formula; space group; system; theory; remark; result
clean Cu(111); -; "reaction HfCp(NMe2)3 → Hf(C5H5)(NMe2)2* + NMe2* (HfCp(NMe2)3 = (cyclopentadienyl)tris(dimethylamido)hafnium) at a full inhibitor layer of trichloro(propyl)silane (bound by Si(nPr)Cl3 → SiC3H7Cl2* + Cl*; 2.0 per nm²), surface cell area 1.48 nm², p = 10 Pa"; transition-state theory on optB88-vdW//r²SCAN+rVV10; "not checked against measurements; a product has no bond to the surface, and might desorb; an unconfirmed saddle; other bonds change too; the inhibitors move aside, over an unknown barrier; the product can fall back, so it assumes a further step that takes 1 s; with estimated vibrations"; "log10 of the net rate per site in s⁻¹, ignoring competing reactions (150 °C) -12.0; log10 of the net rate per site in s⁻¹, ignoring competing reactions (250 °C) -12.8; log10 of the net rate per site in s⁻¹, ignoring competing reactions (350 °C) -13.5"
Si(100)-(2×1) with two H per dimer, one on each dimer atom; -; reaction Si-H* + Hf(NEtMe)4 → Si-NEtMe* + HfH(NEtMe)3 (Hf(NEtMe)4 = tetrakis(ethylmethylamido)hafnium), 1.18 nm² supercell; ωB97M-V//r²SCAN+rVV10; "r2SCAN+rVV10 missed its lab check on barriers; a higher saddle may lie on the way; an unconfirmed saddle; crowded by its periodic images"; "activation barrier (from the adsorbed state) 1.07 eV; transition-state energy (relative to the separated reactants) 0.07 eV"
SnPd5Si; P4/mmm; crystal structure from r2SCAN; r²SCAN + Boltzmann transport with a constant relaxation time; this method missed its lab check on Hall coefficients for a constant mean free path; "ordinary weak-field Hall coefficient at 295 K (negative if electron-like) (field along a) 7.61 ×10⁻¹⁰ m³/C; ordinary weak-field Hall coefficient at 295 K (negative if electron-like) (field along c) 2.74 ×10⁻¹⁰ m³/C; ordinary weak-field Hall coefficient at 295 K (negative if electron-like) (averaged over directions) 5.99 ×10⁻¹⁰ m³/C"
MFM capacitor at 0 V (ferroelectric: Pca21 Hf0.5Zr0.5O2 (001), both electrodes: Ir (001)); -; 8 cation planes thick, ordered alloy, fcc Ir strained to fit the film, abrupt single-domain model, polarization counted from cubic fluorite, at the interface that the polarization points away from; r²SCAN+rVV10; "not checked against measurements; the electrode is strained by up to 7.4%; an electrode reconstructed"; "distance from the film's outermost cations to the electrode's first plane 3.04 Å; buckling of the electrode's first plane 0.60 Å; Bader charge of the nearer half of the electrode 1.28 e/nm²; mean Bader charge of the film's outermost O -1.11 e; greatest height of the film's O beyond its outermost cations 1.31 Å"
Sn5La2; Cmmm; r2SCAN cell and atomic positions, with b > c > a; GGA-PBEsol; -; "ballistic conductance per area (across the (001) plane) 0.311 ×10¹⁵ S/m²; ballistic conductance per area (across the (100) plane) 0.332 ×10¹⁵ S/m²; ballistic conductance per area (across the (010) plane) 0.206 ×10¹⁵ S/m²; ballistic conductance per area (across the (110) plane) 0.331 ×10¹⁵ S/m²; ballistic conductance per area (across the (101) plane) 0.314 ×10¹⁵ S/m²; ballistic conductance per area (across the (011) plane) 0.310 ×10¹⁵ S/m²"
reaction Mo(OH)* → Mo* + OH* on Mo/N-terminated β-Mo2N(001); -; -; optB88-vdW//rev-vdW-DF2; this method puts whole depositions too far uphill; reaction energy (each species adsorbed separately) 0.69 eV
clean (110)-oriented GaP surface; -; reaction Be (adatom) + Ga (top layer) → Be (top layer) + Ga (adatom) (an adatom's exchange into the top layer), 1.25 nm² surface cell; ωB97M-V//r²SCAN+rVV10; not checked against measurements; reaction energy -0.99 eV
gas-phase reaction SiPh(OMe)3 → SiPh(OMe)2 + OMe; -; -; a collision-limit estimate on CCSD(T)//PBE0-D3(BJ); not checked against measurements; "log10 of an upper bound on the high-pressure rate constant in s⁻¹ (200 °C) -37.9; log10 of an upper bound on the high-pressure rate constant in s⁻¹ (300 °C) -28.0; log10 of an upper bound on the high-pressure rate constant in s⁻¹ (400 °C) -20.9"